| formula | case | functional | remark | forward barrier from the adsorbed state [eV] | energy of the transition state with respect to the infinitely separated reactants [eV] |
|---|---|---|---|---|---|
| α-cristobalite SiO2(101) surface with 4.9 single silanol groups/nm² | reaction In-O-H* + SiH3(NiPr2) → In-O-SiH3* + HNiPr2 (next cycle's ligand exchange; following O-H* + InMe3 → O-InMe2* + CH4 and then O-InMe2* + H2O → O-InMe(OH)* + CH4 and then O-InMe(OH)* + H2O → O-In(OH)2* + CH4; the grafted In is bonded to one O and one OH of the surface), 1.63 nm² cell | HSE06-D3(BJ)//r²SCAN+rVV10 | r2SCAN+rVV10 missed its lab check on barriers; a barrierless path may exist; a lower path may exist; the starting surface has a lower form | 0.10 | -0.48 |